Computed values

| Compound | Space group | Functional | Remark | Result |
|---|---|---|---|---|
| Ba2YTaO6 | No. 12 | r2SCAN | - | crystal density 7.05 g/cm³ |
| SrIr2Ga5 | No. 71 | r2SCAN | metallic, and in good metals electrons carry most of the heat | bulk/shear modulus ratio 2.09; longitudinal sound velocity vL 3.62 km/s; transverse wave speed cT 1.96 km/s; mean sound velocity vm 2.19 km/s; Debye temperature TD 245 K; minimum lattice thermal conductivity κ_min 0.59 W/m-K |
| MgMn2Si4O12 | No. 5 | r²SCAN+U | - | Mn 3d electron count per atom (filled states) 4.9; DOS-weighted average of E − E_VBM over occupied Mn 3d states -3.65 eV; Si 3p electron count per atom (filled states) 0.9; DOS-weighted average of E − E_VBM over occupied Si 3p states -5.62 eV; O 2p electron count per atom (filled states) 5.2; DOS-weighted average of E − E_VBM over occupied O 2p states -3.86 eV |
| CdTeF6 | No. 148 | r²SCAN with spin–orbit coupling | - | valence-band spin-splitting energy 0.00 meV; α (VB spin splitting) 0.00 eV Å; spin splitting ΔCB 0.00 meV; conduction-band spin-splitting coefficient α 0.00 eV Å |
| CaNbSi2O7 | No. 5 | r2SCAN | - | mean Ca Bader volume 12.0 Å³; mean Nb Bader volume 10.8 Å³; mean Si Bader volume 2.8 Å³; mean O Bader volume 15.0 Å³ |
| Ba2YO3Br | No. 129 | r2SCAN | - | effective mass of holes in the a–b plane 1.2 m0; effective mass of holes in the c direction 26 m0 |
| Na2SrPuS4 | No. 10 | r²SCAN shifted to the HSE06 gap | - | real part of the refractive index at 589 nm with the electric field 33° off the a axis 2.32; n (λ = 589 nm, E at 13° to c) 2.75; refractive index along the b axis at 589 nm 2.82 |
| C19H16N2OS | No. 1 | r²SCAN+rVV10 | - | energy offset between the first and second valence bands 0.29 eV |